r²SCAN predicts that silver on the Sc sublattice at the Σ5 (210)[001] symmetric tilt grain boundary in L1₂-ordered Al3Sc (0.89 solute atoms per nm²) has a d_min(Ag-Al) of 2.60 Å, a d_min(Ag-Sc) of 2.91 Å and a normal expansion relative to the clean grain boundary of 0.00 Å.